1. second transition state in the aqueous cleavage of the Sn-O bond of Sn(OH)3-OSn(OH)2CH3 (a cluster model of a tin-oxo resist) by HF with H3O⁺, 3 further explicit waters, etchant at 1 mol/L, its parts already together, a path on which the metal first binds the new group; at this point: Sn-O breaks: ωB97M-V/SMD//B3LYP-D4 Wiberg bond index (WBI) for the Sn-O bond to the departing group 0.05, IAO charge on the central Sn atom 2.02 e, IAO-derived partial atomic charge on the O being displaced -0.91 e
2. aqueous-phase TS1 for cleavage of the Sn-O bond of the SnO₂ cluster model SnF₃-OSn(OH)₃ by H₂O₂, with the O-O bond of H₂O₂ conserved, 3 further explicit waters, etchant at 1 mol/L, a path on which the metal first binds the new group; at this point: Sn-O forms: ωB97M-V/SMD//B3LYP-D4 Wiberg bond index (WBI) for the Sn-O bond to the departing group 0.70, IAO charge on the central Sn atom 2.05 e, IAO-derived partial atomic charge on the O being displaced -1.03 e, Wiberg bond index of the forming Sn–O bond 0.07